DFT results

r²SCAN+rVV10 gives BaSnS2 (P21/c) a shear modulus of 17.1 GPa, an elastic modulus (E) of 43.9 GPa, a Poisson coefficient of 0.28, a crystallographic density Dx of 4.62 g cm⁻³, an inverse volume compressibility of 31.3 GPa and a universal anisotropy of 1.2. When BaSnS2 (P21/c) is measured, the density is 4.6298 g/cm³ (monoclinic, X-ray density).
r²SCAN predicts that FeSrGe (P4/nmm) has a shear modulus of 33.0 GPa, an elastic modulus (E) of 80.7 GPa, a Poisson coefficient of 0.22, a crystallographic density Dx of 5.26 g cm⁻³, an inverse volume compressibility of 46.9 GPa and a universal anisotropy of 0.99.
r²SCAN gives Ni3Tb2Si5 (Ibam) a shear modulus of 86.0 GPa, an elastic modulus (E) of 215 GPa, a Poisson coefficient of 0.25, a crystallographic density Dx of 7.07 g cm⁻³, an inverse volume compressibility of 145 GPa and a universal anisotropy of 0.18.
r²SCAN gives RhHfP (Pnma) a shear modulus of 109 GPa, an elastic modulus (E) of 281 GPa, a Poisson coefficient of 0.29, a crystallographic density Dx of 11.6 g cm⁻³, an inverse volume compressibility of 219 GPa and a universal anisotropy of 0.21.